Simulation summary

| compound | symmetry | system | theory | remark | result |
|---|---|---|---|---|---|
| the gas-phase protolysis Al(N(CH3)2)3 + HI → Al(N(CH3)2)2I + HN(CH3)2 | - | - | ωB97X-D3(BJ) | - | Al-N distance (reacting bond in the first reactant) 1.78 Å; Al-N Mayer bond order (reacting bond in the first reactant) 1.11; Hirshfeld charge on the Al in the first reactant 0.58 e; H-I distance (reacting bond in the second reactant) 1.61 Å; H-I Mayer bond order (reacting bond in the second reactant) 0.99 |
| the gas-phase reaction B(NMe2)2(OiPr) → B(NMe2)2 + OiPr | - | - | a collision-limit estimate on ωB97M(2)//PBE0-D3(BJ) | not checked against measurements | log10 of an upper bound on the high-pressure rate constant in s⁻¹ (200 °C) -39.1; log10 of an upper bound on the high-pressure rate constant in s⁻¹ (300 °C) -28.7; log10 of an upper bound on the high-pressure rate constant in s⁻¹ (400 °C) -21.4 |
| m-Hf₀.₅Zr₀.₅O₂ (100) slab in vacuum (P21/c, 6 cation layers) | - | cations ordered in alternating Hf and Zr planes, 3 H₂O per surface, in-plane cell area 27 Å² | one-shot HSE06 on r²SCAN+rVV10 orbitals and geometries | the same calculation in r2SCAN+rVV10 missed its lab check | surface energy (mean of both faces, relative to the crystal and free H2O at 0 K) -0.24 J/m2; energy change from the bare film (per H2O taken up, negative if favorable) -1.120 eV |
| gas-phase dissociative ionization e⁻ + SH(NEt2) → S(NEt2) + H⁺ + 2 e⁻ | - | - | B2GP-PLYP-D3(BJ)//ωB97X-D3(BJ) | not checked against measurements | thermochemical threshold energy at 0 K 16.35 eV |
| Ru(404̄3) slab | P6₃/mmc, no. 194 | vicinal surface without reconstruction, (101̄1) terraces ending in two closely spaced planes, edge termination ranked second in stability by PBEsol, whose most undercoordinated atom is 6-coordinate Ru | r²SCAN+rVV10 on rescaled PBEsol geometries | not checked against measurements; run without spin, though a magnetic state lies lower | surface energy 3.75 J/m2 |
| aqueous cleavage of the Si-N bond of Si(NH2)3-N(SiH3)2 (a cluster model of silicon nitride) by water (helped by NH4⁺) | - | associative attack at 1 molar etchant, with 3 more water molecules included explicitly | ωB97M-V/C-PCM//B3LYP-D4 | this method missed its lab check | Gibbs energy of the seventh transition state relative to the separated reactants (Si-N breaks, 25 °C) 27.8 kJ/mol; Gibbs energy of the product complex relative to the separated reactants (25 °C) -50.9 kJ/mol |
| an isolated pair of neutral Be and V atoms | - | lowest electronic state found, spin-unrestricted | scalar-relativistic r²SCAN | - | net number of unpaired spins (0.07 Å apart) 3; net number of unpaired spins (0.1 Å apart) 3; net number of unpaired spins (0.125 Å apart) 3; net number of unpaired spins (0.15 Å apart) 3; net number of unpaired spins (0.25 Å apart) 1; net number of unpaired spins (0.3 Å apart) 1 |
| a shorted capacitor of wurtzite AlN (0001) between O-ended IrO2(101) electrodes | - | 8 cation planes thick, rutile IrO2 strained to fit the film, single domain | r²SCAN+rVV10 | this method missed its lab check; an electrode reconstructed; an interface reacted; includes any change in the interface's bonding | change in the electron barrier on polarization switching (pointing away from the electrode minus toward it) 0.41 eV; change in the electron barrier on polarization switching (pointing away from the electrode minus toward it, scaled to a thick film) 0.42 eV; effective screening length 0.014 Å |
| gaseous Ru(PF3)5 | - | 10 Pa in 100 Pa N₂ | unimolecular rate theory on CCSD(T)//PBE0-D3(BJ) | the same calculation in ωB97M-V missed its lab check on main-group rates | log10 of an upper bound on the total one-step unimolecular decomposition rate in s⁻¹ (100 °C) -5.6; log10 of an upper bound on the total one-step unimolecular decomposition rate in s⁻¹ (200 °C) -0.3; log10 of an upper bound on the total one-step unimolecular decomposition rate in s⁻¹ (300 °C) 3.2; log10 of an upper bound on the total one-step unimolecular decomposition rate in s⁻¹ (400 °C) 5.6; temperature at which an upper bound on the total one-step unimolecular decomposition rate reaches 0.01 s⁻¹ 160 °C |
| cubic O₃SrTi | - | substitutional Cu on the Ti site | r²SCAN with HSE06 band edges | a further charge may be stable; this method missed its lab check | highest stable charge -1 e; lowest stable charge -3 e |
| near-interfacial V_O defect with one N atom added, a-Al₂O₃ on a-InGaZn₄O₇ | - | distance from interface 1 into the amorphous Al₂O₃: 0.7 Å | r²SCAN | one site in one model; includes a wider rearrangement of the stack; a lower structure may be missing; not checked against measurements | binding energy (positive if bound) relative to a free N atom (Fermi level at the VBM of amorphous InGaZn4O7) 1.22 eV; binding energy (positive if bound) relative to a free N atom (Fermi level at mid-gap of amorphous InGaZn4O7) 2.54 eV; binding energy (positive if bound) relative to a free N atom (Fermi level at the CBM of amorphous InGaZn4O7) 3.87 eV |
| 4H-CSi | P6₃mc, no. 186 | interstitial Zn, at the lowest point of the migration energy curve | r²SCAN | not checked against measurements | lowest principal value of the elastic dipole (positive if it expands the crystal) (charge +2, Fermi level at the valence band top) 11.8 eV; middle principal value of the elastic dipole (positive if it expands the crystal) (charge +2, Fermi level at the valence band top) 20.6 eV; highest principal value of the elastic dipole (positive if it expands the crystal) (charge +2, Fermi level at the valence band top) 20.6 eV |
| anatase TiO2 with 4 In for Ti and 4 Sb for Ti in 8 formula units | - | lowest arrangement found, stress-free | HSE06 on r²SCAN+rVV10 geometries | the same calculation in r2SCAN+rVV10 missed its lab check; these methods wrongly put other TiO2 phases below rutile | energy relative to the rutile phase 156.4 meV per formula unit |
| gaseous TaBr2⁻ | - | triplet, anion of: tantalum dibromide | PBE0-D3(BJ)//ωB97X-D3(BJ) | the singlet is spin-contaminated, so the true gap is probably about twice this; a ground state's spin is unsure | electronic energy of the singlet relative to the triplet 0.21 eV |
| corundum (Al₂O₃) | - | substitutional Co on the Al site, neutral point defects, number density 1·10²⁰ cm⁻³ | HSE06 (partly with r²SCAN force constants) + T-matrix and Boltzmann transport | the same calculation in r2SCAN missed its lab check | mean phonon-defect scattering rate from the force-constant change alone (2 THz) 0.052 ns⁻¹; mean phonon-defect scattering rate from the force-constant change alone (3 THz) 0.28 ns⁻¹; mean phonon-defect scattering rate from the force-constant change alone (4 THz) 0.89 ns⁻¹; mean phonon-defect scattering rate from the force-constant change alone (6 THz) 4.7 ns⁻¹; mean phonon-defect scattering rate from the force-constant change alone (8 THz) 15 ns⁻¹; mean phonon-defect scattering rate from the force-constant change alone (12 THz) 35 ns⁻¹ |
| a Si dangling bond (backed by three O) near the interface of SiO2 on the polar faces of 4H-SiC | - | 4.6 Å into the amorphous SiO2 from interface 1, the Si face, (0001), of 4H-SiC against SiO2, total charge 0, reaction: Si-H → bare Si + H on a nearby anion | HISS + transition-state theory with a kT/h prefactor | one path at one site in one model; the same calculation in HSE06 missed its lab check | log10 of the zero-point-corrected forward rate per second (at 125 °C) -36.9; log10 of the zero-point-corrected forward rate per second (at 400 °C) -16.3; log10 of the zero-point-corrected reverse rate per second (at 125 °C) -4.2; log10 of the zero-point-corrected reverse rate per second (at 400 °C) 3.0 |
| gas-phase reaction AsMe2(NHMe) → AsMe2 + NHMe | - | - | PBE0-D3(BJ) | not checked against measurements | bond dissociation enthalpy at 298 K 252.2 kJ/mol; reaction entropy at 298 K and 1 bar 178 J/(mol K) |
| single Mn adatom on the adsorbate-free Ti-terminated TiN(111) face | - | unreacted adsorbed state | r²SCAN+rVV10 | this method missed its lab check; the slab's magnetism may be an artefact | binding energy against the free atom (positive if bound) 3.05 eV |
| (001)-oriented TiO₂/SnO₂ superlattice in the rutile structure | - | repeated bilayer of 2 and 2 cation planes, free of stress, P4̄21m structure, ideal rutile basis ordered so that a ≤ b, constant-strain monodomain values at 0 K | r²SCAN+rVV10 with PBEsol's Born charges and ε∞ | this method missed its lab check; undoped rutile TiO2 comes out much too soft | mean static permittivity 66.5; static permittivity normal to the layers 25.1; static permittivity along a 87.2; static permittivity along b 87.2; static permittivity along c 25.1 |
| otherwise H-covered GaN(0001) | - | reaction CH3* + H* → CH4(g) (recombinative desorption) at two neighbouring top atoms (Ga-CH3 and Ga-H), H on three top atoms in four, 1.05 nm² cell | rev-vdW-DF2//r²SCAN+rVV10 | r2SCAN+rVV10 missed its lab check on barriers | activation barrier 2.33 eV; reverse barrier (from the adsorbed products) 0.60 eV |
| Ir(111), with a quarter layer of O in fcc hollows (2×2), after adsorbing 7.9 Cl per nm² | - | 1.02 nm² supercell | rev-vdW-DF2//r²SCAN+rVV10 | r2SCAN+rVV10 missed its lab check on level shifts | work function 6.06 eV; change in work function from the unmodified surface 0.22 eV |
| diamond-cubic Ge | Fd-3m | interstitial Al | HSE | a lower state may be missing; this method missed its lab check | highest stable charge 1 e; lowest stable charge 0.00 e |
| TaI* + H* → Ta* + HI* on an Si-terminated TaSi₂(101̄2) slab | - | - | harmonic transition-state theory on RPBE//rev-vdW-DF2 | - | log10 of the forward rate constant in s⁻¹ (200 °C, per site at unit coverages) -14.3; log10 of the forward rate constant in s⁻¹ (300 °C, per site at unit coverages) -9.5; log10 of the forward rate constant in s⁻¹ (400 °C, per site at unit coverages) -6.1; log10 of the backward rate constant in s⁻¹ (300 °C, per site at unit coverages) 12.4 |
| gas-phase elimination of an atomic fluorine anion from FeF₂(CO)₂⁻ to leave FeF(CO)₂ | - | - | ωB97M-V//ωB97X-D3(BJ) | not checked against measurements; a ground state's spin is unsure; spin-contaminated | dissociation energy at 0 K 3.01 eV |